First-principles data

compound & symmetry & case & functional & remark & result \\
\hline
gas-phase dissociation MnCp(NH2) → Mn(NH2) + Cp & - & - & B2GP-PLYP-D3(BJ)//ωB97X-D3(BJ) & not checked against measurements; a ground state's spin is unsure & bond dissociation energy at 0 K 3.43 eV \\
the gas-phase dissociative ionization e⁻ + BCl2(OMe) → BCl2⁺ + OCH3 + 2 e⁻ & - & - & r²SCAN-D4//ωB97X-D3(BJ) & not checked against measurements & thermochemical threshold energy at 0 K 12.92 eV \\
freestanding ZrO2 membrane with (101) faces and 8 cation layers, derived from the monoclinic P21/c polymorph & - & uncovered surfaces & r²SCAN+rVV10 & not checked against measurements & surface energy (mean of both faces) 1.93 J/m2; energy relative to the bulk monoclinic (P21/c) phase 624.8 meV per cation; magnitude of the difference between its faces' vacuum levels 0.01 eV \\
gaseous GaCl2H in the saturated vapor over solid Ga2Cl4H2 & - & molecular solid crystallizing in C2/c, primitive cell containing 2 formula units & r²SCAN+rVV10//rev-vdW-DF2 & the same calculation in rev-vdW-DF2 missed its lab check on differences between like compounds; melting and decomposition are ignored; a very soft mode may overstate the entropy and pressure & mole fraction (at the temperature where the vapor pressure is 1 Torr) 0.00075 \\
detachment of CH3C(O)CHC(CH2)O from the Rh adatom of Rh(CH3C(O)CHC(CH2)O)* on Rh(211), with CH3C(O)CHC(CH2)O remaining on the surface & - & - & rev-vdW-DF2 & this method missed its lab check; the barrier may be far too high, as the path may not begin at the reactant's lowest pose & activation barrier from the adsorbed reactant 1.07 eV \\
α-cristobalite SiO2(101) with 4.9 single silanols per nm² & - & surface O atom (bonded to Si, and to Hf of the adsorbate; 0.3 Å below the adsorbate-free surface's top heavy atom) beside the adsorbed product of the step O-HfCl3* + H2Se → O-HfCl2(SeH)* + HCl (earlier: HfCl4 binds at O-H and loses Cl as HCl), coverage 0.61 per nm² & r²SCAN+rVV10 & the product may have lower forms & bond length O-Si 1.62 Å; bond length O-Hf (to the adsorbate) 1.93 Å \\
amorphous In-Ga-Zn oxide (In:Ga:Zn = 1:1:4) & - & Zn atom (neighbours O at 1.92, 1.97, 1.99 and 2.03 Å; H at 2.02 Å; nearest metal Zn at 2.94 Å; 2.02 Å from the defect) at interstitial H (charge 0; as H on metal; nearest metals Zn at 1.8 Å, Zn at 2.0 Å, In at 2.4 Å, Zn at 2.6 Å and In at 3.0 Å) & LAK on r²SCAN geometries & a learned potential made the glass; the structure isn't a minimum in HSE06; the isotropic part lacks core polarization; this form is never the stable one in HSE06 & isotropic ⁶⁷Zn hyperfine coupling -21.6 MHz; principal ⁶⁷Zn hyperfine value (smallest in size) -12.4 MHz; principal ⁶⁷Zn hyperfine value (middle in size) -24.8 MHz; principal ⁶⁷Zn hyperfine value (largest in size) -27.5 MHz \\
the reaction Rh(CH2CHCH2)3(g) + Al(CH3)3(g) + 7/3 H2(g) → RhAl(s) + 29/9 CH3CHCH2(g) + 7/3 CH4(g) & - & - & rev-vdW-DF2 & this method missed its lab check, putting depositions too far uphill & electronic reaction energy -5.46 eV; reaction free energy with each gas at 1 bar (200 °C) -6.06 eV; reaction free energy with each gas at 1 bar (300 °C) -6.25 eV; reaction free energy with each gas at 1 bar (400 °C) -6.44 eV \\
[Cu(CHN4)(H2O)2](aq) & - & T-shaped, singlet, ligand bound by 1 ring N; ligand, in any protonation state: tetrazolate & ωB97M-V/SMD//B3LYP-D4 with no outer waters & a structure keeps a stray imaginary mode & HOMO energy -9.024 eV; LUMO energy (may be a diffuse state) 0.622 eV; continuum solvation energy -117.5 kJ/mol; dipole moment 14.90 D \\
the gas-phase oxidative addition Ru(CO)3 + HI → RuHI(CO)3 & - & - & ωB97X-D3(BJ) & - & reaction entropy at 298 K and 1 bar -152.4 J/(mol K); zero-point contribution to the reaction enthalpy 12.8 kJ/mol \\
MoSi2 & I4/mmm & freestanding 1.13 nm thick membrane with (110) surface orientation, made, thickness: 5 atomic layers, adsorbate: N (ordered, top side only), coverage: 5.6 atoms/nm² & PBEsol on rescaled r²SCAN geometries & - & density of states at the Fermi level (per atom of the conductor) 0.323 states/(eV atom) \\
atomic Si overlayer on Ti5Si3(0001) with both Si and Ti exposed & - & A = 1.44 nm² & rev-vdW-DF2 & at best metastable in rev-vdW-DF2; the program warned about an electronic state & work function (19.4 per nm²) 4.70 eV; mean Bader charge per adsorbate (19.4 per nm²) -0.15 e \\
Al(CH3)2Br adsorbed on Al-terminated Al3Ti(110) & - & - & detailed balance with unit sticking on optB88-vdW//rev-vdW-DF2 & the same calculation in rev-vdW-DF2 missed its lab check on binding energies; an adsorbate has partly split; some starts fell apart, so it may be short-lived & log10 of the desorption rate constant in s⁻¹ (200 °C) 5.7; log10 of the desorption rate constant in s⁻¹ (300 °C) 7.7; log10 of the desorption rate constant in s⁻¹ (400 °C) 9.1 \\
Br-doped 2H-MoSe2 (P63/mmc, 6.25% of Se sites substituted, 2.0×10²¹ cm⁻³) & - & layered bulk, periodic dopants (q = 0), undoped r2SCAN+rVV10 cell, w/o SOC & TASK on r²SCAN+rVV10 geometries & not checked against measurements; its carriers are neither clearly free nor bound; the conduction band edge is ill-defined & shift on doping of the lowest level into which the conduction band edge splits (majority spin) -0.612 eV; spectral weight of the lowest level into which the conduction band edge splits (majority spin) 16 %; shift on doping of the second-lowest level into which the conduction band edge splits (majority spin) -0.194 eV; spectral weight of the second-lowest level into which the conduction band edge splits (majority spin) 48 %; shift on doping of the third-lowest level into which the conduction band edge splits (majority spin) -0.132 eV; spectral weight of the third-lowest level into which the conduction band edge splits (majority spin) 9 % \\
layered hexagonal GaN alloyed with Sc (8.33% of the cation sublattice), flat layers imposed & - & epitaxially strained to the (0001) plane of the wurtzite phase at -2% biaxial strain, single Ga44Sc4N48 SQS & r²SCAN+rVV10 & - & volume per cation site 23.18 Å³; c/a ratio 1.727; mean in-plane stress (positive if tensile) -24.1 GPa \\
InGaZnO4 & P2/m & interstitial nitrogen (N_i), row-ordered Ga/Zn, charge state +2, S = 1/2, approximate Cs symmetry & HSE & - & net spin on all the Ga atoms 0.00 electrons; net spin on all the In atoms 0.01 electrons; net spin on all the N atoms 0.68 electrons; net spin on all the O atoms 0.31 electrons; net spin on all the Zn atoms 0.01 electrons \\
clean (-111)-oriented monoclinic HfO2 surface & - & C atom (bonded to H, 2 C and Hf; one of 5 alike) of intact adsorbed HfCp(NMe2)3, coverage 0.76 × 10¹⁴ cm⁻² & r²SCAN on r²SCAN+rVV10 geometries & - & Bader charge of C (ground state) -0.20 e; Bader charge of C (with the core hole, counting its charge) -1.28 e; adsorbate's gain of Bader electrons with the core hole (which overstates the charge transfer) 0.18; range of the initial-state C 1s shifts over the like atoms (highest less lowest) 0.10 eV \\
rock-salt MgO with 4 Ca for Mg in 16 formula units & - & one quasi-random cell, stress-free, space group P1, pseudocubic axes a ≤ b ≤ c & LDA & not checked against measurements; includes local shifts around the defects & mean polar displacement of Mg along a 0.000 Å; mean polar displacement of Mg along b 0.001 Å; mean polar displacement of Mg along c 0.000 Å; ionic polarization from formal charges 0.0 μC/cm² \\
nonpolar orthorhombic Pbcn polymorph of HfO2 in which Al occupies 12.5% of the metal positions and F occupies 6.25% of the anion positions & - & unstressed, disorder represented by a single Hf28Al4O60F4 quasirandom cell & GGA-PBEsol & not checked against measurements & calculated band gap (counting any defect levels) 4.65 eV \\
free-standing (100) slab of nonpolar orthorhombic (Pbcn) Hf0.5Zr0.5O2 with 2 cation layers & - & pristine surface, alternating planes of hafnium and zirconium, indexed using lattice parameters 4.9, 5.7 and 5.2 Å & r²SCAN+rVV10 & this method missed its lab check; the film left that phase as it relaxed, and what it became depends on the search & change from the bulk in the spacing between cation layers 1 and 2 (counted from the surface, mean of both faces) 9.3 % \\
monoclinic (P21/c) HfO2 with Mg on 3.12% of the cation sites and compensating vacancies on 1.56% of the O sites & - & clamped to the polar phase's (001) plane at +3% biaxial strain, in its own lowest orientation, one quasi-random Hf31MgO63 cell & r²SCAN+rVV10 & not checked against measurements & energy relative to the polar Pca21 film -110.9 meV per formula unit \\
dissociation of adsorbed CH2CHCHN(CH2)CH2 into adsorbed CH2NCH2 and CH2CHCH on the Si-terminated NiSi2(111) surface & - & - & optB88-vdW//rev-vdW-DF2 & the same calculation in rev-vdW-DF2 missed its lab check & activation barrier from the adsorbed reactant 1.39 eV \\
non-polar orthorhombic (Pbcn) HfO2 with Ba on 6.25% of the cation sites and compensating vacancies on 3.12% of the O sites & - & stress-free, one quasi-random Hf30Ba2O62 cell & r²SCAN & not checked against measurements & shortest edge of the pseudocubic cell 5.002 Å; middle edge of the pseudocubic cell 5.198 Å; longest edge of the pseudocubic cell 5.634 Å \\
gas-phase dissociation Hf(NMe2)3(OiPr) → Hf(NMe2)2(OiPr) + NMe2 & - & - & B2GP-PLYP-D3(BJ)//ωB97X-D3(BJ) & not checked against measurements & bond dissociation energy at 0 K 4.16 eV \\